First-principles data

1. β-diindium trisulfide, indium self-interstitial (Inᵢ): DD-RSH-CAM (remark: further charges may be stable) (2+/3+) thermodynamic transition level above the valence band edge 2.10 eV, (2+/3+) thermodynamic transition level below the conduction band edge 0.15 eV
2. delafossite AgRhO₂ (R-3m, rhombohedral), strontium-for-silver substitution (SrAg), under the most favorable growth conditions for the defect: r2SCAN with HSE06 band edges (remark: further charges may be stable) defect formation energy of the +1 charge state for EF at the valence band edge 2.02 eV, defect formation energy of the 0 charge state for EF at the valence band edge 4.08 eV
3. Ba₂LaTaO₆(111) surface (C2/m, monoclinic), O termination above O and O: r²SCAN filled surface-state level above Ev 0.17 eV, isotropic surface stress f (tensile positive) 0.2 N/m
4. LaIrGe3 (I4mm), (101) surface, ending in La over Ge: r²SCAN vacuum work function 2.26 eV